Simulation summary

Task: estimate the DFT-r2SCAN result for Ta2N3 [P-4m2].
Answer: optical transmission window width above the lowest-energy plasmon 0.20 eV, width of the photon-energy range with indefinite permittivity 0.71 eV, chroma C* 4, CIELAB L* 63, redness (a*) -1 and CIELAB b* -4

Q: What does DFT-r2SCAN give for AuZnAl [F-43m]?
A: The optical transmission window width above the lowest-energy plasmon is 0.00 eV, the width of the photon-energy range with indefinite permittivity is 0.00 eV, the chroma C* is 25, the CIELAB L* is 94, the redness (a*) is -7 and the CIELAB b* is 24.

Task: estimate the r2SCAN+rVV10 result for Ca₂P [R3̄m, rhombohedral].
Answer: optical transmission window width above the lowest-energy plasmon 0.24 eV, width of the photon-energy range with indefinite permittivity 0.30 eV, chroma C* 16, CIELAB L* 63, redness (a*) -15 and CIELAB b* 4

Task: estimate the DFT-r2SCAN result for BaAu [Pm3̄m, cubic].
Answer: optical transmission window width above the lowest-energy plasmon 0.00 eV, width of the photon-energy range with indefinite permittivity 0.00 eV, chroma C* 20, CIELAB L* 68, redness (a*) -8 and CIELAB b* 19

Task: estimate the DFT-r2SCAN result for ScTiN₂ [Fd3̄m, cubic].
Answer: optical transmission window width above the lowest-energy plasmon 0.00 eV, width of the photon-energy range with indefinite permittivity 0.00 eV, chroma C* 7, CIELAB L* 51, redness (a*) -7 and CIELAB b* 0.00

Task: estimate the DFT-r2SCAN result for RaBaCu4As4 [Cmmm].
Answer: optical transmission window width above the lowest-energy plasmon 0.09 eV, width of the photon-energy range with indefinite permittivity 0.12 eV, chroma C* 6, CIELAB L* 57, redness (a*) 3 and CIELAB b* -5

Task: estimate the DFT-r2SCAN result for SnNbS₂ [P6₃/mmc, hexagonal].
Answer: optical transmission window width above the lowest-energy plasmon 0.00 eV, width of the photon-energy range with indefinite permittivity 0.68 eV, chroma C* 8, CIELAB L* 68, redness (a*) 7 and CIELAB b* -4

Q: What does DFT-r2SCAN give for Ba₂BrF₂ [P4/nmm, tetragonal]?
A: The optical transmission window width above the lowest-energy plasmon is 5.80 eV, the width of the photon-energy range with indefinite permittivity is 0.57 eV, the chroma C* is 7, the CIELAB L* is 28, the redness (a*) is 5 and the CIELAB b* is -5.